First-principles data

Formula, Case, Theory, Remark, Result
free-standing (011) slab of polar orthorhombic (Pca21) HfO2 with 8 cation layers, "spontaneous polarization along c, positive termination takes up 1 OH⁻ and negative termination 1 H⁺, both per 37 Å²", PBEsol on r²SCAN+rVV10 geometries, not checked against measurements; the bare film is only metastable, "energy change from the bare film (per pair of charges put on the faces, taking up H2O, negative if favorable) -2.810 eV"
"free-standing ZrO2 slab (parent phase: tetragonal P42/nmc, orientation: (110), cation layers: 6)", "indexed with a = 3.6 Å, b = 3.6 Å, c = 5.2 Å, 2 × (O → 2 F) per 26 Å² surface cell on each side", one-shot HSE06 on r²SCAN+rVV10 orbitals and geometries, not checked against measurements; the bare film is only metastable; it may have no barrier to the lower form; only metastable, "energy change from the bare film (per O replaced by 2 F, taking up HF and giving off H2O, negative if favorable) -2.593 eV; change in ionisation energy from the bare film (from the bulk band edge, mean of both faces) 0.15 eV"